outward hopping of atomic sulfur at Si-terminated tetragonal MoSi$_{2}$(112), 1.2 at./nm² of S, subsurface-to-surface migration between the most stable sites, starting depth up to 2.15 Å by rev-vdW-DF2 (remark: not checked against measurements; metastable, as a structure with a displaced host atom lies over 1 eV lower; the saddle leads to a state with a displaced host atom; not the effective barrier, as the route passes a lower minimum that would trap the atom) -> energy of the saddle point relative to the starting site, without zero-point energy 0.23 eV
perovskite-type BaTiO$_{3}$ in which lanthanum replaces 4 of the barium atoms and gallium replaces 4 of the titanium atoms in 8 formula units, one quasi-random supercell, σ = 0, SG Cc, pseudocubic setting a ≤ b ≤ c, one domain, 0 K, clamped (constant strain) by DFT (LDA) (remark: the same calculation in r2SCAN+rVV10 missed its lab check) -> orientationally averaged static dielectric constant 63.0, static k-value in the a direction 63.0, zero-frequency dielectric constant for E ∥ b 63.0, c-axis static κ 62.9